crystal & functional & remark & result \\
\hline
F-43m ZnS(100) on Fdd2 Sr3As4(110) & r2SCAN+rVV10 & - & separation work 0.79 J/m²; shortest interatomic distance across the interface 2.37 Å; interface dipole potential 1.45 eV \\
cubic NbIr3(111) deposited on trigonal CaMg2Bi2(0001) & r2SCAN+rVV10 & this method failed a lab check: work of separation & separation work 2.06 J/m² \\
Ca(001) on VB(111) & r2SCAN+rVV10 & - & ideal work of separation (W_sep) 2.08 J/m²; effective work of adhesion min(W_sep, 2γ_metal) 1.10 J/m²; wetting angle 0 °; interfacial separation 2.12 Å \\
orthorhombic Mo2C(010) deposited on orthorhombic RuAl2(001) & r2SCAN+rVV10 & this method failed a lab check: work of separation & separation work 4.02 J/m² \\